First-principles data

transition-state theory on ωB97M-V//r2SCAN+rVV10 predicts that trimethoxy(phenyl)silane adsorbed on methylated a-SiO2 (SiOCH model) with 2.8 Si-CH3 and 1.4 OH per nm² (lateral cell area 1.45 nm², under 10 Pa of gas) (remark: not checked against measurements; one patch of a glass that a learned potential made; the slab may have a lower form) has a common logarithm of the fraction of sites occupied by the intact molecule at equilibrium at 250 °C, disregarding reactions of -4.8.
transition-state theory on HSE06-D3(BJ)//r2SCAN+rVV10 predicts that MoO2Cl2 adsorbed on a full inhibitor layer of phenol (bound by phenol + OH* → C6H5O* + H2O; 3.6 per nm²), less one molecule per cell, on non-crystalline Al2O3 with 7.2 surface OH groups per square nanometer (lateral cell area 1.11 nm², under 10 Pa of gas) (remark: not checked against measurements; one patch of a glass that a learned potential made; the slab has a lower form; with estimated vibrations) has a common logarithm of the fraction of sites occupied by the intact molecule at equilibrium at 400 °C, disregarding reactions of -5.3.
transition-state theory on optB88-vdW//r2SCAN+rVV10 gives RuO4 adsorbed on a full inhibitor layer of butanethiol (bound by BuSH → C4H9S* + ½ H2; 5.7 per nm²) on bare Ru(0001) (1.57 nm² cell, gas at 10 Pa) (remark: not checked against measurements; each molecule is taken to wait as the bound ion; it binds more strongly between the inhibitors; the adsorbed precursor is ionized, so this holds only at about one per cell; with estimated vibrations) a common logarithm of the fraction of sites occupied by the intact molecule at equilibrium at 250 °C, disregarding reactions of -0.8.
transition-state theory on rev-vdW-DF2//r2SCAN+rVV10 gives trichloro(cyclopentadienyl)hafnium adsorbed on a full inhibitor layer of acetic acid (bound by AcOH → C2H3O2* + ½ H2; 7.4 per nm²) on bare (110) face of tungsten (lateral cell area 1.48 nm², under 10 Pa of gas) (remark: not checked against measurements; with estimated vibrations) a common logarithm of the fraction of sites occupied by the intact molecule at equilibrium at 250 °C, disregarding reactions of -9.9.
transition-state theory on rev-vdW-DF2//r2SCAN+rVV10 predicts that (cyclopentadienyl)tris(dimethylamido)hafnium adsorbed on a full inhibitor layer of 1,2,4-triazole (bound by triazole + NH2* → C2H2N3* + NH3; 3.4 per nm²), less one molecule per cell, on amorphous Si3N4, surface groups: 4.3 NH2/nm² + 4.3 NH/nm² (lateral cell area 1.16 nm², under 10 Pa of gas) (remark: not checked against measurements; one patch of a glass that a learned potential made; the slab has a lower form; with estimated vibrations) has a common logarithm of the fraction of sites occupied by the intact molecule at equilibrium at 250 °C, disregarding reactions of -5.9.
transition-state theory on r2SCAN+rVV10 predicts that isopropoxodimethylaluminium adsorbed on a full inhibitor layer of acetic acid (bound by AcOH → C2H3O2* + ½ H2; 6.7 per nm²) on bare Cu(111) (1.48 nm² cell, gas at 10 Pa) (remark: not checked against measurements; the inhibitors move aside, over an unknown barrier; with estimated vibrations) has a common logarithm of the fraction of sites occupied by the intact molecule at equilibrium at 250 °C, disregarding reactions of -7.0.
transition-state theory on r2SCAN+rVV10 predicts that MoO2Cl2 adsorbed on a full inhibitor layer of CF3COOH (bound by CF3COOH → C2OF3* + O* + ½ H2; 3.9 per nm²) on bare (110) face of molybdenum (lateral cell area 1.54 nm², under 10 Pa of gas) (remark: not checked against measurements; with estimated vibrations) has a common logarithm of the fraction of sites occupied by the intact molecule at equilibrium at 400 °C, disregarding reactions of -0.5.
transition-state theory on rev-vdW-DF2//r2SCAN+rVV10 gives MoCl5 adsorbed on a full inhibitor layer of butanethiol (bound by BuSH + OH* → C4H9S* + H2O; 4.1 per nm²), less one molecule per cell, on amorphous MoO3 with an OH density of 4.1 nm⁻², as a model of native Mo oxide (lateral cell area 1.46 nm², under 10 Pa of gas) (remark: not checked against measurements; one patch of a glass that a learned potential made; with estimated vibrations) a common logarithm of the fraction of sites occupied by the intact molecule at equilibrium at 400 °C, disregarding reactions of -8.4.
transition-state theory on rev-vdW-DF2//r2SCAN+rVV10 predicts that tricarbonyl(trimethylenemethane)ruthenium adsorbed on a full inhibitor layer of aniline (bound by aniline + OH* → C6H6N* + H2O; 4.2 per nm²) on Cu2O(100) with 5.6 bridging OH per nm² (a model of copper's native oxide) (1.43 nm² cell, gas at 10 Pa) (remark: not checked against measurements; with estimated vibrations) has a common logarithm of the fraction of sites occupied by the intact molecule at equilibrium at 250 °C, disregarding reactions of -10.3.
transition-state theory on r2SCAN+rVV10 predicts that isopropoxodimethylaluminium adsorbed on clean TiN(100) surface (lateral cell area 1.16 nm², under 10 Pa of gas) (remark: not checked against measurements) has a common logarithm of the fraction of sites occupied by the intact molecule at equilibrium at 250 °C, disregarding reactions of 0.0.